cubic GaSb (F-43m), C substituting for Sb at the Sb core of a 90° Shockley partial, Burgers vector 1/6⟨112⟩, line along ⟨110⟩, glide plane (111), core structure: glide set, with the double-period reconstruction, one defect per 17.3 Å of line by HSE06 on r2SCAN geometries (remark: not checked against measurements; an electronic state is unsure) => most stable charge state (at the core, Fermi level at mid-gap) -1 e, most stable charge state (in the bulk, Fermi level at mid-gap) -1 e
dissociation of adsorbed cyclo[C(CH3)(NCH3)N(CH3)SiH] into cyclo[C(CH3)(NCH3)N(CH3)Si]* and H* on Ni(111) by harmonic transition-state theory on r2SCAN+rVV10//rev-vdW-DF2 (remark: the same calculation in rev-vdW-DF2 missed its lab check on barriers; no saddle was found on the path) => log10 of the forward rate constant in s⁻¹ (200 °C) 13.0, log10 of the forward rate constant in s⁻¹ (300 °C) 13.1, log10 of the forward rate constant in s⁻¹ (400 °C) 13.1
third activated complex formed as water breaks the Si–N bond of Si(NH2)(OH)2-NH2 (a cluster mimicking silicon nitride) with the help of H3PO4 in an aqueous medium, 3 further explicit waters, etchant at 1 mol/L, associative path; at this point: Si-N breaks by ωB97M-V/SMD//B3LYP-D4 => Si-N Wiberg bond order (bond to the leaving group) 0.11, intrinsic atomic orbital charge on the central Si 1.91 e, intrinsic atomic orbital charge on the leaving N -0.85 e
rutile GeO2 (P4_2/mnm), defect pair of gallium substituting for germanium and aluminum substituting for germanium (Ga_Ge–Al_Ge), charge -1, spin 1/2, about Cs symmetry, nucleus: O with 1 Ge at 1.95 Å, 1 Al at 1.98 Å and 1 Ga at 2.05 Å, with the most spin by DD-PBE0 on HSE06 geometries => isotropic ¹⁷O hyperfine coupling a -53.5 MHz, axial ¹⁷O hyperfine coupling b (A∥ = a + 2b) -126 MHz, quadrupole coupling eQVzz/h of ¹⁷O -12.2 MHz, net spin on the atom (in its Voronoi cell) 0.828 electrons
bare Ir(111), band of the antisymmetric deformation of CH3 bonded to C (mixed with the bend of CH bonded to two C and Ru; 2 modes per cell) at the reacting site after the step Ru(EtCp)2 → C14H17Ru* + H* (Ru(EtCp)2 dissociates at a C-H bond of an ethyl's CH3), 1.0 nm² cell by r2SCAN+rVV10 (remark: the product may have lower forms) => share of the named motion in the band 69 %
amorphous In-Zn oxide (In:Zn = 1:3), O atom (bonded to 3 In and 1 Zn; 3.66 Å from the defect) at an O vacancy (charge +2; the missing O was bonded to 3 In and 1 Zn; nearest metals In at 2.0 Å, Zn at 2.3 Å, In at 2.4 Å, In at 2.7 Å and In at 3.5 Å) by DFT (r2SCAN) (remark: not checked against measurements; a learned potential made the glass; includes a lasting rearrangement of the glass; without the cell's charged background, about 0.2 eV higher per unit of positive charge; with the core hole its sign may differ) => initial-state O 1s binding-energy shift (relative to its element's mean in the defect-free film) 0.01 eV, initial-state O 1s binding-energy shift (relative to the same atom without the defect) -0.07 eV
a free-standing (101) film of 6 cation layers cut from anatase (I41/amd) TiO2, 2×1 cell, bare, doped with 1 Y for Ti and 1 interstitial H per 39 Å² cell, dopants in the second cation layer by one-shot HSE06 on r2SCAN+rVV10 orbitals and geometries (remark: the same calculation in r2SCAN+rVV10 missed its lab check) => segregation energy from the film's middle (negative if favorable) -0.094 eV per Y
a single Co adatom on Al(111) with Si in a quarter of its top layer by r2SCAN+rVV10 (remark: this method missed its lab check on metal adatoms; the adatom is metastable, as it's lower once it enters or rearranges the surface; it's partly embedded in the top layer; the added element's arrangement is assumed) => adsorption energy from the free atom (negative if bound) -4.112 eV
cubic RhAl (Pm-3m), sodium substituting for aluminum (Na_Al) by DFT (r2SCAN) => Bader charge of Na 0.75 e, magnetic moment of Na 0 μB, relaxation volume 2.7 Å³, shortest Na-Rh distance 2.66 Å, shortest Na-Al distance 2.96 Å
3C-SiC(001)-2×1 with the rest of the surface covered by H, reaction SiHCl3(g) → SiHCl2* + Cl* (dissociative adsorption) at the two atoms of one dimer (bare Si and bare Si), slab model with a 1.52 nm² lateral cell by rev-vdW-DF2//r2SCAN+rVV10 (remark: r2SCAN+rVV10 missed its lab check on barriers) => activation barrier (from the adsorbed state) 0.04 eV, transition-state energy (relative to the separated reactants) -0.42 eV, reverse barrier 2.25 eV, overall barrier (largest rise from any state to a later one) 0.04 eV
HfS2 (P-3m1) with 4.17% of the Hf sites occupied by Ta (6.2×10²⁰ cm⁻³), bulk layered crystal, periodic neutral dopants, undoped r2SCAN+rVV10 lattice, site symmetry -3m, no SOC by TASK on r2SCAN+rVV10 geometries (remark: not checked against measurements; another form is close in energy, and other methods may prefer it; one dopant per cell can't show mixed charge states) => number of free carriers per dopant in the host's bands 0.00
CH3NCH2CH(CH3)O adsorbed on Al/Cu-terminated θ-CuAl2(101) by rev-vdW-DF2 (remark: this method missed its lab check) => formation energy (against CH4(g), NH3(g), H2O(g) and H2(g)) 1.78 eV
beta-Si3N4, cadmium substituting for silicon (Cd_Si), q = -2, without phonon-carrier scattering, orientational average by PBEsol (partly with r2SCAN force constants) + T-matrix and Boltzmann transport (remark: the same calculation in r2SCAN missed its lab check on dopants that give free carriers; the defect's scattering is probably a little low; rough, as it's largely extrapolated to long waves; this method makes the pure crystal's conductivity far too high) => lattice thermal conductivity at 300 K (1e21 defects/cm³) 14.2 W/(m K)
trigonal Pd2Al3 (P-3m1), isolated 0.21 nm thick (11-20) slab, 1 monolayer, 300 K, transport along [1-100] by DFT (r2SCAN) (remark: not checked against measurements) => ballistic conductance per width 2.83 G₀/nm, ballistic conductance per cross-sectional area 1.04 ×10¹⁵ S/m², ratio to the bulk's ballistic conductance per area 1.90, ratio to the bulk's conductivity (at the same constant relaxation time) 1.38
amorphous oxide with a metal composition of In:Ga:Zn = 4:1:1, O atom (bonded to 2 In and 1 Ga; 2.92 Å from the defect) at an O vacancy with one H 4.1 Å away (charge -1; as H on metal; the missing O was bonded to 3 In and 1 Ga; the metals nearest to the vacant site are In at 1.6 Å, In at 1.7 Å, In at 2.5 Å, In at 3.3 Å and In at 3.4 Å) by DFT (r2SCAN) (remark: such values missed their lab check; a learned potential made the glass; it may ionize in a larger cell; metals trap two of the electrons, and in HSE06 such forms are almost never as stable as charge +1) => quadrupole coupling C_Q of ¹⁷O 4.50 MHz, field-gradient asymmetry η 0.58
p(2×2) asymmetric-dimer phase of bare Si(100), band of the skeletal bend at CH bonded to two C and Hf (mixed with the bend of CH bonded to two C and Hf; skeletal bend at Hf bonded to five C, two N and two Si; the higher in wavenumber of 2 such; one mode per cell) at the reacting site after the step HfCp(NMe2)3 → Hf(C5H5)(NMe2)2* + NMe2*, computational cell 1.2 nm² in area by DFT-PBEsol (remark: not checked against measurements; the product may have lower forms) => infrared intensity (per cell, field normal to the surface) 0.3 km/mol